Calculated properties

OH-terminated amorphous SiO2 (4.1 OH nm⁻²), pentakis(dimethylamido)tantalum adsorbed on a full inhibitor layer of bis(dimethylamino)dimethylsilane (bound by SiMe2(NMe2)2 + H* → SiC4H12N* + C2H7N; 2.1 per nm²), supercell area of 1.45 nm² by r2SCAN+rVV10 (remark: one patch of a glass that a learned potential made; the slab has a lower form) => min. d(H···H) between adsorbate and inhibitor 2.17 Å, h(Ta) of the precursor above the uppermost heavy atom of the unperturbed layer 2.4 Å, net QTAIM (Bader) charge of the adsorbed species 0.01 e
clean Ru(0001) surface, tricarbonyl(2,3-dimethylbutadiene)ruthenium adsorbed on a full inhibitor layer of acetylacetone (enol) (bound by Hacac → C5H7O2* + ½ H2; 2.5 per nm²), supercell area of 1.57 nm² by r2SCAN+rVV10 (remark: it binds more strongly between the inhibitors) => min. d(H···H) between adsorbate and inhibitor 2.10 Å, h(Ru) of the precursor above the uppermost heavy atom of the unperturbed layer 0.5 Å, net QTAIM (Bader) charge of the adsorbed species -0.01 e
bare TiN(100) slab, bis(ethylbenzene)molybdenum adsorbed on a full inhibitor layer of butanal (bound by butanal → C4H7O* + ½ H2; 5.6 per nm²), less one molecule per cell,, supercell area of 1.78 nm² by r2SCAN+rVV10 => min. d(H···H) between adsorbate and inhibitor 2.08 Å, h(Mo) of the precursor above the uppermost heavy atom of the unperturbed layer 1.8 Å, net QTAIM (Bader) charge of the adsorbed species 0.22 e
OH-terminated amorphous HfO2 (6.7 OH nm⁻²), bis(cyclopentadienyl)dimethylhafnium adsorbed on a full inhibitor layer of acetylacetone (enol) (bound by Hacac + OH* → C5H7O2* + H2O; 3.3 per nm²), less one molecule per cell,, supercell area of 1.19 nm² by r2SCAN+rVV10 (remark: one patch of a glass that a learned potential made) => min. d(H···H) between adsorbate and inhibitor 2.17 Å, h(Hf) of the precursor above the uppermost heavy atom of the unperturbed layer 2.2 Å, net QTAIM (Bader) charge of the adsorbed species 0.00 e
clean Mo(110) surface, bis(cyclopentadienyl)dihydridomolybdenum adsorbed on a full inhibitor layer of acetylacetone (enol) (bound by Hacac → C5H7O2* + ½ H2; 3.3 per nm²), supercell area of 1.54 nm² by r2SCAN+rVV10 => min. d(H···H) between adsorbate and inhibitor 2.19 Å, h(Mo) of the precursor above the uppermost heavy atom of the unperturbed layer 3.0 Å, net QTAIM (Bader) charge of the adsorbed species 0.00 e
bare W(110), bis(cyclopentadienyl)dimethylhafnium adsorbed on a full inhibitor layer of pyridine (bound by pyridine → C5H4N* + ½ H2; 4.7 per nm²), less one molecule per cell,, 1.48 nm² cell by r2SCAN+rVV10 => min. d(H···H) between adsorbate and inhibitor 2.22 Å, h(Hf) of the precursor above the uppermost heavy atom of the unperturbed layer 2.4 Å, net QTAIM (Bader) charge of the adsorbed species -0.03 e
bare Cu(111), bis(ethylcyclopentadienyl)ruthenium adsorbed on a full inhibitor layer of benzotriazole (bound by benzotriazole → C6H4N3* + ½ H2; 4.7 per nm²), 1.48 nm² cell by r2SCAN+rVV10 => min. d(H···H) between adsorbate and inhibitor 2.17 Å, h(Ru) of the precursor above the uppermost heavy atom of the unperturbed layer 3.2 Å, net QTAIM (Bader) charge of the adsorbed species 0.00 e